When a substitutional yttrium impurity at the lanthanum site (Y_La) in LaScGeO5 [C2/c, no. 15] (1-in-4 replacement) is calculated with DFT (PBEsol), the substitution energy E_sub is 0.20 eV.

We ran hybrid DFT (HSE06) on a substitutional magnesium impurity at the gallium site (Mg_Ga) (site 1 of 2) in ordered In1.5Ga0.5O3 [R-3, no. 148] (1-in-4 replacement) (remark: doubtful: it includes the strain energy of another functional's geometry) and found that its substitution energy E_sub is 1.32 eV.

We ran hybrid DFT (HSE06) on a substitutional indium impurity at the aluminum site (In_Al) in intermetallic Ni2Cu3Al3 [P-62m, no. 189] (1-in-9 replacement) and found that its substitution energy E_sub is 1.11 eV.

We ran OFR2 on a substitutional antimony impurity at the tin site (Sb_Sn) in Mg2Sn2GeO8 [C2/m, no. 12] (1-in-4 replacement) (remark: doubtful: it includes the strain energy of another functional's geometry) and found that its substitution energy E_sub is 1.87 eV.

When a substitutional iridium impurity at the tungsten site (Ir_W) in 2H-tungsten(IV) selenide (1-in-8 replacement) is calculated with DFT (LDA) (remark: doubtful: it includes the strain energy of another functional's geometry), the substitution energy E_sub is 3.00 eV.

We ran DFT (r2SCAN) on Ge substituting for Cu in CuInTe2 [I-42d] (1 in 8) and found that its substitution energy E_sub is 2.14 eV.

We ran hybrid DFT (HSE06) on a substitutional gallium impurity at the aluminum site (Ga_Al) (next to 3 Ag and 9 Al) in intermetallic AgAl [R-3m, no. 166] (1-in-16 replacement) and found that its substitution energy E_sub is 0.09 eV.

When a substitutional carbon impurity at the nitrogen site (C_N) (site 3 of 3) in CaB2N3H13 [P21/c, no. 14] (1-in-12 replacement) is calculated with rVV10, the substitution energy E_sub is 2.82 eV.

We ran DFT (PBEsol) on a substitutional nitrogen impurity at the oxygen site (N_O) (2-fold site) in SrAl2Ge2O8 [P-3, no. 147] (1-in-24 replacement) and found that its substitution energy E_sub is 5.26 eV.

When Sb substituting for S in WMoSSe3 [Pmm2] (1 in 8) is calculated with rVV10, the substitution energy E_sub is 2.44 eV.

We ran DFT (PBEsol) on a substitutional palladium impurity at the gold site (Pd_Au) (6-fold site) in intermetallic Ba2Pt5Au5 [Pmmm, no. 47] (1-in-10 replacement) and found that its substitution energy E_sub is 0.11 eV.

We ran N12 on Sn substituting for Si (next to 4 Ni and 6 V) in VNiSi [P3m1] (1 in 12) (remark: doubtful: it includes the strain energy of another functional's geometry) and found that its substitution energy E_sub is 1.25 eV.

When a substitutional scandium impurity at the magnesium site (Sc_Mg) in intermetallic Ca2MgCu4 [I4/mcm, no. 140] (1-in-4 replacement) is calculated with BEEF-vdW, the substitution energy E_sub is -0.04 eV.

When a substitutional zinc impurity at the mercury site (Zn_Hg) (site 1 of 3) in ordered Cd0.625Hg0.375Se0.5Te0.5 [Pm, no. 6] (1-in-6 replacement) is calculated with DFT (r2SCAN), the substitution energy E_sub is -0.86 eV.

We ran DFT (PBEsol) on a substitutional gallium impurity at the tin site (Ga_Sn) (site 1 of 4) in ordered Sn0.5Ge0.5 [R3m, no. 160] (1-in-16 replacement) and found that its substitution energy E_sub is -0.01 eV.

When P substituting for Te in Cu2CdSnTe4 [I-42m] (1 in 16) is calculated with WC (remark: doubtful: it includes the strain energy of another functional's geometry), the substitution energy E_sub is 0.42 eV.

We ran SevenNet-l3i5 (machine-learned potential) on a substitutional gold impurity at the titanium site (Au_Ti) in Ti2AlC MAX phase (1-in-16 replacement) and found that its substitution energy E_sub is 2.47 eV.

We ran SOGGA on a substitutional tin impurity at the polonium site (Sn_Po) in TiPo [P63/mmc, no. 194] (1-in-18 replacement) (remark: doubtful: it includes the strain energy of another functional's geometry) and found that its substitution energy E_sub is 0.80 eV.

We ran DFT (r2SCAN) on a substitutional chlorine impurity at the sulfur site (Cl_S) (site 4 of 6) in ordered SnS1.5Se0.5 [P3m1, no. 156] (1-in-18 replacement) (remark: doubtful: it includes the strain energy of another functional's geometry) and found that its substitution energy E_sub is -0.13 eV.

We ran HSE06+D3(BJ) on a substitutional germanium impurity at the sulfur site (Ge_S) (site 3 of 3) in tantalum palladium sulfide (Ta2PdS6) [C2/m, no. 12] (1-in-18 replacement) and found that its substitution energy E_sub is 2.84 eV.

We ran DFT (PBEsol) on Pb substituting for Mo in TiMoC2 [R-3m] (1 in 7) and found that its substitution energy E_sub is 7.07 eV.

When a substitutional iron impurity at the cobalt site (Fe_Co) in intermetallic SrCo2Ga3 [Cmcm, no. 63] (1-in-8 replacement) is calculated with PET-OMat-S (machine-learned potential) (remark: doubtful: it relaxed to a cell whose proportions differ from the given one's by over 8%), the substitution energy E_sub is 0.30 eV.

We ran r2SCAN+SOC on a substitutional copper impurity at the zinc site (Cu_Zn) (6-fold site) in intermetallic Ca3PtZn8 [R-3m, no. 166] (1-in-32 replacement) (remark: doubtful: it includes the strain energy of another functional's geometry) and found that its substitution energy E_sub is 0.15 eV.

When a substitutional tantalum impurity at the scandium site (Ta_Sc) (4-fold site) in scandium cobalt telluride (Sc5Co2Te) [Fmmm, no. 69] (1-in-20 replacement) is calculated with DFT (r2SCAN), the substitution energy E_sub is 0.20 eV.